Simulation summary

According to hybrid DFT (HSE06), tin monosulfide (SnS) [P4/nmm] (remark: doubtful: it includes the strain energy of another functional's geometry) has a heat of formation of -0.33 eV/atom. Experiment gives SnS (Pnma) a formation enthalpy of -100 kJ/mol, or -0.5182 eV/atom (298 K).

At the PBEsol+D3 level, BaSrSnO4 [Cmcm] (remark: doubtful: it includes the strain energy of another functional's geometry) shows a heat of formation of -2.66 eV/atom.

At the hybrid DFT (HSE06) level, MoRh6Ga [P4/mmm] shows a heat of formation of -0.44 eV/atom.

At the BEEF-vdW level, HfFeIr2CoNiGa2 [I212121] (remark: doubtful: it includes the strain energy of another functional's geometry) shows a heat of formation of -0.43 eV/atom.

At the DFT (LDA) level, La2SnO5 [Pbam] (remark: doubtful: it includes the strain energy of another functional's geometry) shows a heat of formation of -3.16 eV/atom.

At the DFT (r2SCAN) level, W2P3 [C2/m] shows a heat of formation of -0.40 eV/atom.

According to DFT (PBEsol), Rb2SrZn2Se4 [C2/m] has a heat of formation of -1.17 eV/atom.

According to WC, BeNaAgSiSe4 [I-4] (remark: doubtful: it includes the strain energy of another functional's geometry) has a heat of formation of -0.57 eV/atom.

At the r2SCAN+rVV10 level, Sb3Se4 [R-3m] (remark: doubtful: it includes the strain energy of another functional's geometry) shows a heat of formation of -0.18 eV/atom.

At the hybrid DFT (HSE06) level, In2Al2PAs3 [Cmm2] shows a heat of formation of -0.50 eV/atom.

According to r2SCAN+D3(BJ)-ATM, VNbCSn [P-6m2] has a heat of formation of -0.46 eV/atom.

According to hybrid DFT (HSE06), SrPtGa3 [Cmcm] (remark: doubtful: it includes the strain energy of another functional's geometry) has a heat of formation of -0.76 eV/atom.

At the PET-OMAD-S (machine-learned potential) level, Nb2CN [Imm2] shows a heat of formation of -0.85 eV/atom.

According to rVV10, InAlS3 [C2/m] has a heat of formation of -0.87 eV/atom.

According to r2SCAN+rVV10, dichromium boride (Cr2B) [Fddd] (remark: doubtful: it includes the strain energy of another functional's geometry) has a heat of formation of -0.24 eV/atom.

According to MACE-MPA-0 (machine-learned potential), TaW2Mo [Imm2] has a heat of formation of -0.10 eV/atom.

At the rVV10 level, a sheet of Ga2TeSe [Pnma] (1 layer) shows a heat of formation of -0.36 eV/atom.

At the PBEsol+D3 level, SrLaAgS2Te [Cmcm] (remark: doubtful: it includes the strain energy of another functional's geometry) shows a heat of formation of -1.59 eV/atom.

According to DFT (r2SCAN), HfCoSi [Pnma] has a heat of formation of -0.80 eV/atom.

At the DFT (PBEsol) level, Sr4YTe5 [I4/m] shows a heat of formation of -1.63 eV/atom.

According to r2SCAN+D3(BJ)-ATM, Nb2TiVO8 [Cmmm] (remark: doubtful: it includes the strain energy of another functional's geometry) has a heat of formation of -2.94 eV/atom.

At the optB86b-vdW level, SrScCuSeTe2 [Cmcm] (remark: doubtful: it includes the strain energy of another functional's geometry) shows a heat of formation of -1.27 eV/atom.

At the DFT (PBEsol) level, Ba5SrS5O [Cm] shows a heat of formation of -2.18 eV/atom.

According to DFT (PBEsol), TiNi3 [I4/mmm] has a heat of formation of -0.45 eV/atom. As measured, TiNi3 (P63/mmc) has a formation enthalpy of -140.16 kJ/mol (298 K).